{"compound": "AgInO(AsO4)", "space_group": "P21/c", "method": "r2SCAN+rVV10", "formation energy [eV/atom]": -1.18}
{"compound": "Fe-Ru-Ag compound Fe3Ru3Ag", "space_group": "C2/m", "method": "r2SCAN meta-GGA", "formation energy [eV/atom]": 0.09}
{"compound": "Fe-Pd-Sn compound Fe2PdSn", "space_group": "P3m1", "method": "r2SCAN meta-GGA", "formation energy [eV/atom]": -0.19}
{"compound": "antifluorite sodium oxide", "lab value": "formation enthalpy = -414.22 kJ/mol, or -1.431 eV/atom (298.15 K)", "method": "SCAN", "formation energy [eV/atom]": -1.40}
{"compound": "ScB3O6", "space_group": "P63/mmc", "method": "r2SCAN+U", "formation energy [eV/atom]": -2.93}
{"compound": "alpha-lithium nitride", "lab value": "formation enthalpy = -164 kJ/mol", "method": "r2SCAN meta-GGA", "formation energy [eV/atom]": -0.45}
{"compound": "NiAl2ZrN4", "space_group": "R3m", "method": "r2SCAN meta-GGA", "formation energy [eV/atom]": -1.11}
{"compound": "Y2RuO5", "space_group": "Pnma", "method": "r2SCAN meta-GGA", "formation energy [eV/atom]": -2.74}